InAlP2 (P-4m2) with 6.25% Si substitution for P (1.4×10²¹ cm⁻³), ordered alloy supercell, periodic charge-neutral doping, pristine r2SCAN lattice constants, SOC not included / TASK on r²SCAN geometries (remark: the same calculation in HSE06 missed its lab check) / optical effective mass (undoped host with as many holes in jellium) 0.684 m_e / unscreened plasma energy (undoped host with as many holes in jellium) 1.66 eV
2H-AlN, Ti substitutional on Al neighboring a Si substitutional on Al, C1-symmetric defect with net charge +1 / PBEsol at r²SCAN's lattice / mean distance from Si to 4 N neighbours (for the defect's Si) 1.772 Å